DFT results

* ordered YPt2In0.5Al0.5, (10-10) thin film, approx. thickness 8 Å, Co instead of the outermost Pt: MS0 total magnetic moment per atom 0.48 μB per atom
* MnCu4In in #186: optPBE-vdW total magnetic moment per atom 0.69 μB per atom
* Mg2MnBr6 in P-31m: hybrid DFT (HSE06) total magnetic moment per atom 0.56 μB per atom
* Ti2MnS6 in #12: r2SCAN+rVV10 total magnetic moment per atom 0.33 μB per atom
* Mg2Cr2O7 in #12: DFT (r2SCAN) total magnetic moment per atom 0.18 μB per atom
* Ti3TaMn2, (101) thin film, thickness ≈ 11 Å, indices referred to the ordered cell: DFT (r2SCAN) total magnetic moment per atom 0.22 μB per atom
* CmPd3 in #221, (111) facet, film thickness 4.7 Å: r2SCAN+SOC (remark: not the ground state) total magnetic moment per atom 1.74 μB per atom
* RuCoNi in Pmm2: DFT-PBEsol total magnetic moment per atom 0.60 μB per atom